DFT results

the gas-phase reaction Ir(EtCp)(C2H4)2 + H2 → IrH(C2H4)2 + EtCpH | r2SCAN-D4//PBE0-D3(BJ) (remark: not checked against measurements) | reaction enthalpy at 298 K: 179.9 kJ/mol
the gas-phase reaction BH2N(C(CH3)(NCH3))(CH3) → CH3NC(CH3)NCH2 + BH3 | optB88-vdW//PBE0-D3(BJ) (remark: not checked against measurements) | reaction enthalpy at 298 K: 262.4 kJ/mol
gas-phase reaction In(OEt)3 + H2O → In(OH)(OEt)2 + EtOH | ωB97M-V//PBE0-D3(BJ) (remark: not checked against measurements) | reaction enthalpy at 298 K: 0.9 kJ/mol | Gibbs energy of reaction at 298 K and 1 bar: -7 kJ/mol | Gibbs energy of reaction at 500 K and 1 bar: -14 kJ/mol | Gibbs energy of reaction at 700 K and 1 bar: -22 kJ/mol
gas-phase abstraction Ni(tmeda)Cl2 + H → Ni(CH3N(CH3)CH2CHN(CH3)CH3)Cl2 + H2, tmeda: tetramethylethylenediamine | ωB97M-V//ωB97X-D3(BJ) (remark: this method missed its lab check on transition metals' reaction enthalpies; spin-contaminated) | reaction enthalpy at 298 K: -56.0 kJ/mol | Gibbs energy of reaction at 100 °C and 1 bar: -68.5 kJ/mol | Gibbs energy of reaction at 200 °C and 1 bar: -71.6 kJ/mol | Gibbs energy of reaction at 300 °C and 1 bar: -74.7 kJ/mol | Gibbs energy of reaction at 400 °C and 1 bar: -77.8 kJ/mol
gas-phase reaction SiMe3(OEt) → SiHMe3 + MeCHO | PBE0-D3(BJ) (remark: not checked against measurements) | reaction enthalpy at 298 K: 168.8 kJ/mol | reaction entropy at 298 K and 1 bar: 162 J/(mol K)
the gas-phase reaction TeHI → Te + HI | CCSD(T)//PBE0-D3(BJ) (remark: not checked against measurements; spin-orbit coupling is treated only roughly) | reaction enthalpy at 298 K: 132.5 kJ/mol
gas-phase reaction CH3CCH → CH2CCH + H | rev-vdW-DF2//PBE0-D3(BJ) | reaction enthalpy at 298 K: 367.6 kJ/mol
reaction of WCl5 with SiH4 to form W(SiH3)Cl4 and HCl in the gas phase | CCSD(T)//ωB97X-D3(BJ) (remark: not checked against measurements; strong spin-orbit coupling is left out) | reaction enthalpy at 298 K: 68.7 kJ/mol
ligand redistribution NbCl5(g) + AlI3(g) → NbCl4I(g) + AlClI2(g) | r2SCAN-D4//ωB97X-D3(BJ) (remark: not checked against measurements) | reaction enthalpy at 298 K: -2.1 kJ/mol
gas-phase ligand exchange Ir(acac)(CO)2 + AlH3 → IrH(CO)2 + AlH2(acac), acac: acetylacetonate | PBE0-D3(BJ)//ωB97X-D3(BJ) (remark: not checked against measurements) | reaction enthalpy at 298 K: -73.0 kJ/mol
gas-phase reaction SiH2(NEt2)2 + NH3 → SiH2(NH2)(NEt2) + HNEt2 | CCSD(T)//PBE0-D3(BJ) (remark: not checked against measurements) | reaction enthalpy at 298 K: 3.0 kJ/mol
ligand redistribution WF6(g) + Si2H6(g) → WHF5(g) + SiH3SiH2F(g) | r2SCAN-D4//ωB97X-D3(BJ) (remark: not checked against measurements) | reaction enthalpy at 298 K: 70.0 kJ/mol
gas-phase reaction Al(CH3)2Br → Al(CH2)Br + CH4 | CCSD(T)//PBE0-D3(BJ) (remark: not checked against measurements) | reaction enthalpy at 298 K: 277.2 kJ/mol
gas-phase insertion WH2Cp2 + SiCl2 → WH(SiHCl2)Cp2 | PBE0-D3(BJ)//ωB97X-D3(BJ) (remark: the same calculation in ωB97M-V missed its lab check on transition metals' reaction enthalpies) | reaction enthalpy at 298 K: -223.4 kJ/mol
gas-phase reaction Ga(nPr)Cl2 → GaHCl2 + propene | CCSD(T)//PBE0-D3(BJ) (remark: not checked against measurements) | reaction enthalpy at 298 K: 117.8 kJ/mol
the gas-phase ligand exchange MoI4 + Si2H6 → MoHI3 + SiH3SiH2I | PW6B95-D3(BJ)//ωB97X-D3(BJ) (remark: not checked against measurements) | reaction enthalpy at 298 K: 58.0 kJ/mol